Calculated properties

[optB88-vdW//rev-vdW-DF2] the reaction NH* → H* + N* on Rh(211) precovered with 9.4 NH per nm², 1.07 nm² cell (remark: not checked against measurements; the layer rearranges into a higher form than its reference, and a lower one may exist): reaction energy (each species adsorbed separately) = 0.28 eV
[r2SCAN+rVV10] Ge(110), with one H on each top Ge atom, etch step F2(g) → 2 F (together on the site's own Ge), with the surface's Ge-Ge and Ge-Ge parted, and Ge-Ge formed (the first reaction of F2 near the Ge-H end group's bond of (*Ge)(*GeH)2GeH), 1.36 nm² cell (remark: not checked against measurements): reaction energy (from the separated reactants to the product) = -5.07 eV
[optB88-vdW//rev-vdW-DF2] the reaction H2* + Cl* → HCl* + H* on Al/Ru-terminated RuAl(110) (remark: not checked against measurements): reaction energy (each species adsorbed separately) = 1.11 eV
[r2SCAN+rVV10] (100) HfF4 surface, ligand transfer F* + AlCl(CH3)2 → CH3* + AlFCl(CH3), which hands CH3 to a top Hf atom (originally bonded to 6 F; already with 2 CH3 in place of as many F), 1.52 nm² cell (remark: not checked against measurements; other bonds change too; the product has a lower form): reaction energy (from the separated reactants to the separated products) = 1.65 eV, desorption energy of the gaseous product = 2.35 eV